* the second transition state in the aqueous cleavage of the Ga-As bond of Ga(OH)2(H2O)-AsH2 (a cluster model of GaAs) by HF, 6 further explicit waters, etchant at 1 mol/L, a path on which the metal first binds the new group; at this point: 2 H transfers: ωB97M-V/SMD//B3LYP-D4 Ga-As Wiberg bond order (bond to the leaving group) 0.83, IAO net charge q(Ga) of the central atom 1.17 e, leaving As atom charge (IAO) 0.17 e
* α-cristobalite SiO2(101) terminated by 4.9 non-geminal single silanol groups per nm², reaction O-VOCl2* + H2O + H2O → O-VOCl(OH)* + HCl + H2O (co-reactant's ligand exchange; following O-H* + VOCl3 → O-VOCl2* + HCl; the grafted V is bonded to one O of the surface), surface supercell of 1.63 nm²: transition-state theory on HSE06-D3(BJ)//r2SCAN+rVV10 (remark: r2SCAN+rVV10 missed its lab check on barriers; the products lie above the transition state) lg(k/s⁻¹), adsorbed state → TS, at 100 °C 5.1, lg(k/s⁻¹), adsorbed state → TS, at 200 °C 6.8, lg(k/s⁻¹), adsorbed state → TS, at 300 °C 7.9, lg(k/s⁻¹), adsorbed state → TS, at 400 °C 8.7
* amorphous In-Zn-O with In:Zn = 1:5, O atom (bonded to 2 In and 2 Zn; 3.69 Å from the defect) at an O vacancy (charge 0; the missing O was bonded to 4 Zn; nearest metals Zn at 1.7 Å, Zn at 1.7 Å, Zn at 1.8 Å, Zn at 2.4 Å and Zn at 3.2 Å): r2SCAN (remark: not checked against measurements; a learned potential made the glass; with the core hole its sign may differ) initial-state contribution to the O 1s binding energy shift from the average over O atoms in the defect-free film 0.50 eV, initial-state O 1s core-level binding energy shift relative to the same atom in the defect-free structure -0.15 eV
* gas-phase dissociative ionization e⁻ + ScCl2(NHtBu) → ScCl2⁺ + NHtBu + 2 e⁻: r2SCAN-D4//ωB97X-D3(BJ) (remark: not checked against measurements) 0 K thermochemical threshold energy 11.06 eV
* 1L MoS2 covered by amorphous SiO2, S vacancy (charge -1; spin moment 1 μB; 1.5 Å into the monolayer MoS2 from the interface; nearest its centre are S at 0.7 Å, Mo at 2.2 Å and Mo at 2.4 Å) in a stack: PBEsol on HSE06+D3(BJ) geometries (remark: atoms' shifts narrowly missed their lab check; one small model of the interface; includes a wider rearrangement of the stack; atoms move off their sites) defect-induced initial-state ΔEB(S 2p) for one atom at a distance of 4.2 Å from the defect center -0.35 eV, defect-induced initial-state ΔEB(Mo 3d) for one atom at a distance of 4.3 Å from the defect center -0.21 eV, defect-induced initial-state ΔEB(S 2p) for one atom at a distance of 4.4 Å from the defect center -0.32 eV, defect-induced initial-state ΔEB(Mo 3d) for one atom at a distance of 4.5 Å from the defect center -0.17 eV
* wurtzite ZnO [P6_3mc], Br_O defect, q = +1, n_def = 1 × 10²⁰ cm⁻³, no scattering by free carriers: PBEsol (partly with r2SCAN force constants) + T-matrix and Boltzmann transport (remark: the same calculation in r2SCAN missed its lab check on dopants that give free carriers; the defect's scattering is probably a little low) average phonon-defect scattering rate at 1.5 THz 10 ns⁻¹, average phonon-defect scattering rate at 2 THz 110 ns⁻¹, average phonon-defect scattering rate at 3 THz 57 ns⁻¹, average phonon-defect scattering rate at 4 THz 49 ns⁻¹
* surface-hydroxylated m-ZrO2(001) (7.5 OH_br/nm²), surface O atom (bonded to 2 Zr, and to Zr of the adsorbate; 0.7 Å below the adsorbate-free surface's top heavy atom; one of 2 alike) beside the adsorbed product of the step O-H* + Zr(NMe2)4 → O-Zr(NMe2)3* + HNMe2, adsorption density 0.93 nm⁻²: HSE06 ΔSCF on r2SCAN+rVV10 geometries (remark: its lab check passed, but had no case like this; the product may have lower forms) EB(O 1s) (adsorbate-free surface E_vac = 0, calibrated to one experimental line) 534.62 eV, O 1s relative binding energy (substrate line set to zero) -0.43 eV
* amorphous Ga-Zn oxide (Ga:Zn = 1:1), 90 O atoms, defect-free, quenched sample 6: r2SCAN (remark: not checked against measurements; a learned potential made the glass) O 1s XPS binding energy shift from the all-O average (initial-state approximation, mean of the 34 sites bonded to 2 Ga and 1 Zn) 0.00 eV, O 1s XPS binding energy shift from the all-O average (initial-state approximation, mean of the 5 sites bonded to 2 Ga and 2 Zn) 0.60 eV, mean initial-state ΔEB(O 1s) for the 9 sites with O–Ga coordination number 3 (zero at the mean of all O sites) 0.36 eV, O 1s XPS binding energy shift from the all-O average (initial-state approximation, mean of the 22 sites bonded to 1 Ga and 2 Zn) -0.37 eV, O 1s XPS binding energy shift from the all-O average (initial-state approximation, mean of the 15 sites bonded to 1 Ga and 3 Zn) 0.18 eV